magnesium copper phosphide (MgCu4P2), slab model of the (001) surface, thickness ≈ 9 Å, indices referred to the ordered cell, Hg substituted for the outermost Mg | DFT-LDA | work function φ 5.02 eV
platinum palladium germanide (Pt2PdGe4) in R-3m, (11-20) surface, 9.9 Å thick film | r2SCAN+SOC | work function φ 4.76 eV
Ag2Te2Se (1 0 0) in C2/m, 3.5 Å thick film | vdW-DF2 | work function φ 5.03 eV
W5RuPt4 intermetallic in P4/mmm, (1 0 1) surface, 10.8 Å thick film | DFT (r2SCAN) | work function φ 4.93 eV
WCrB in Pnma, (100) surface, 8.8 Å film | r2SCAN+rVV10 | work function φ 4.97 eV
iron cobalt silicide (Fe4CoSi) in P4/mmm, (1 1 0) surface, 7.9 Å thick film | N12 | work function φ 4.62 eV
ordered InP0.2As0.8 (1 1 0) in I4/mmm, 11.2 Å thick film | DFT (PBEsol) | work function φ 4.61 eV
zirconium cobalt carbide (ZrCoC) in P-62m, (10-10) surface, 20.6 Å thick film | DFT (PBEsol) | work function φ 3.11 eV
LaAg2Zn2 intermetallic, slab model of the (100) surface, thickness t ≈ 8 Å (ordered-cell indices) | HISS | work function φ 3.50 eV
BaCuGa2 intermetallic in Cmcm, (0 0 1) surface, 7.1 Å thick film | r2SCAN+D3(BJ)-ATM | work function φ 3.42 eV
CuSe2 (copper diselenide), slab model of the (10-10) surface, ca. 10 Å thick, outermost selenium exchanged for sulfur | N12 | work function φ 5.01 eV
titanium chromium aluminum nitride (Ti4CrAlN2) in P-6m2, (11-20) surface, 5.9 Å thick film | DFT-LDA (remark: doubtful) | work function φ 2.95 eV
NiAs-type IrSn (1 0 0), 10.0 Å thick film | DFT (PBEsol) | work function φ 4.76 eV
TaCo3 in P63/mmc, (0001) surface, 4.1 Å film | DFT (PBEsol) | work function φ 5.04 eV
HfPdAgAl intermetallic in F-43m, (1 1 0) surface, 11.4 Å thick film | MS-PBEl | work function φ 4.08 eV
cobalt nickel boride (Co2NiB) in I-4, (1 1 0) surface, 11.8 Å thick film | HISS (remark: doubtful: the cells may differ in a second way, such as a distortion that only some of them made, so their differences needn't come from the stated change) | work function φ 4.61 eV